Simulation summary

Within B3LYP-D4/C-PCM, the TS1 structure for attack of H3PO4 on AlF2(H2O)-NHAl(OH)2(H2O) (a molecular model of AlN) leading to Al–N cleavage in water (3 further explicit waters, etchant at 1 mol/L, a path on which the metal first binds the new group; at this point: Al-O forms) is found to have a Al-N distance (bond to the leaving group) of 1.890 Å, a magnitude of the imaginary frequency of 69 cm-1, a Al-O distance (forming bond) of 2.691 Å and an angle between the forming bond and the bond to the leaving group of 79 degrees.
Within ωB97X-D3(BJ), the gas-phase oxygen transfer Cu(acac) + N2O → CuO(acac) + N2 (acac: acetylacetonate) is found to have a Hirshfeld charge on the Cu in the first reactant of 0.41 e, a N-O distance (reacting bond in the second reactant) of 1.18 Å, a N-O Mayer bond order (reacting bond in the second reactant) of 1.74 and a Hirshfeld charge on the N at the reaction site in the second reactant of 0.22 e.
Within HSE06 on r2SCAN geometries, an O atom (bonded to 3 In; 2.81 Å from the defect) at an O vacancy holding one H (charge -1; as H on metal; the missing O was bonded to 3 In; nearest metals In at 1.8 Å, In at 2.2 Å, In at 2.2 Å, In at 2.9 Å and In at 3.6 Å) in amorphous oxide with a metal composition of In:Ga:Zn = 10:1:1 (remark: such values missed their lab check; a learned potential made the glass; it may ionize in a larger cell; metals trap two of the electrons, and in HSE06 such forms are almost never as stable as charge +1) is found to have a quadrupole coupling C_Q of ¹⁷O of 6.32 MHz.
Within r2SCAN+rVV10, monolayer α-In2Se3-type In2SeTe2 whose planes run Se, In, Te, In, Te from the bottom (the polar form is the one with its fourfold metal below, uniform polarization reversal at fixed lattice, starting with the fourfold metal below and sixfold above, s is the path length over all atoms) (remark: not checked against measurements; rough, as the gap is nearly or fully closed) is found to have an energy relative to the start at s = 2.87 Å of 14.4 meV per 5-atom cell, an energy relative to the start at s = 3.31 Å of 31.0 meV per 5-atom cell, an energy relative to the start at s = 3.75 Å of 40.4 meV per 5-atom cell, an energy relative to the start at s = 4.04 Å of 39.5 meV per 5-atom cell, an energy relative to the start at s = 4.45 Å of 30.0 meV per 5-atom cell and an energy relative to the start at s = 4.86 Å of 18.6 meV per 5-atom cell.